Computed values

1. TaNbWSi6 in P2, Ge substituting for Si (next to 1 Nb, 9 Si, 1 Ta and 3 W), 1 in 24: DFT-PBEsol lattice constant a 4.709 Å, lattice constant b 6.530 Å, lattice constant c 4.737 Å, mean distance from the doped site to its 14 nearest neighbours 2.835 Å, change in volume per atom 0.468 %
2. hexagonal GaNbC2 in P63mc, #186, neutral niobium interstitial (Nb_{i}), 32-site supercell: DFT-PBE largest shift of a host atom 0.316 Å